Calculated properties

zinc-blende GaAs, O dopant on an As site (OAs), charge 0, spin 1/2, about C3v symmetry, nucleus: As with 4 Ga at 2.44 to 2.46 Å, 2.46 Å from the atom with the most spin, mean of 3 alike by hybrid DFT (HSE06) (remark: this charge is never the stable one) -> quadrupole coupling constant e²qQ/h of ⁷⁵As 17.4 MHz, η_EFG 0.50, spin density integrated over the atom's Voronoi cell 0.053 electrons, net s-electron spin within the atom's projector augmented-wave sphere 0.004 electrons, site-projected net spin of p character (PAW sphere) 0.020 electrons, atomic d spin population ρd (PAW sphere) 0.002 electrons